Task: estimate the DFT (PBEsol) result for PtHfSr2O6 (space group #12) (biaxially strained by +3% in the (001) plane).
Answer: static εr 24

Task: estimate the DFT (r2SCAN) result for SnZnF6 (space group #148) (biaxially strained by -1.5% in the (0001) plane).
Answer: static εr 6

Task: estimate the DFT (r2SCAN) result for Li2CsCl2I (space group #11).
Answer: static εr 6

Q: What does DFT (r2SCAN) give for WInN3 (space group #161) (constrained to the YWN3 lattice)?
A: The static εr is 47.

Task: estimate the DFT (PBEsol) result for Ti2Ir2BiSb (space group P-4m2) (remark: doubtful).
Answer: static εr 28

Q: What does DFT (PBEsol) give for AgCsBr2 (space group #129)?
A: The static εr is 9.

Q: What does DFT (PBEsol) give for ZnCdMg2Se4 (space group #115) (biaxially strained by -2% in the (110) plane)?
A: The static εr is 9.

Q: What does DFT (r2SCAN) give for HfSc2MgO6 (space group #146)?
A: The static εr is 17.

Q: What does DFT (PBEsol) give for PtSrSeO6 (space group #149)?
A: The static εr is 10.

Q: What does N12 give for Sn2HfO6 (space group #162) (uniaxially strained by +2.4% along [0001], zero transverse strain)?
A: The static εr is 19.

Q: What does DFT (r2SCAN) give for MgLi2GeSe4 (space group #82)?
A: The static εr is 7.

Q: What does DFT (r2SCAN) give for Au2Rb5CsBr4 (space group #12) (biaxially strained by -1.5% in the (001) plane)?
A: The static εr is 5.

Task: estimate the DFT (PBEsol) result for CdCaH2O2F2 (space group #6).
Answer: static εr 8

Task: estimate the DFT (r2SCAN) result for K6OTe2 (space group #225).
Answer: static εr 9

Task: estimate the DFT (r2SCAN) result for IrTiLiSi (space group #216).
Answer: static εr 29

Q: What does DFT (PBEsol) give for Ga7P5As2 (space group #160) (remark: doubtful)?
A: The static εr is 13.

Task: estimate the DFT (PBEsol) result for GaScZnSe3Te (space group #1).
Answer: static εr 12

Task: estimate the DFT (r2SCAN) result for ZnCdSn2O6 (space group R3).
Answer: static εr 15

Task: estimate the DFT (PBEsol) result for Li6SbO5I (space group #216) (constrained to the Li6PO5I lattice).
Answer: static εr 9

Task: estimate the DFT (r2SCAN) result for Pt3Ti2ZrSi3 (space group #156) (biaxially strained by -2% in the (0001) plane).
Answer: static εr 21

Task: estimate the DFT (PBEsol) result for CaSrLi2Sb2 (space group #164) (remark: doubtful).
Answer: static εr 25

Q: What does DFT (PBEsol) give for RbScF2Cl2 (space group P4/mmm)?
A: The static εr is 8.

Task: estimate the DFT (r2SCAN) result for CdSrBaB2O6 (space group #8).
Answer: static εr 12

Q: What does DFT (r2SCAN) give for InLi3Na2O4 (space group #5)?
A: The static εr is 8.